{"formula": "tin silicide SnSi5", "sg": "Fmm2, #42", "xc": "DFT (PBEsol)", "calculated band gap [eV]": 0.0}
{"formula": "intermetallic TaW3Cu2", "sg": "Cmmm, #65", "xc": "hybrid DFT (HSE06)", "calculated band gap [eV]": 0.0}
{"formula": "In2GaAl5N8", "sg": "Cm", "xc": "GW (G₀W₀@r²SCAN)", "calculated band gap [eV]": 3.2}
{"formula": "Sc2InS", "sg": "R-3m", "case": "+1.5% uniaxial strain along [1-100]", "xc": "hybrid DFT (HSE06)", "calculated band gap [eV]": 0.0}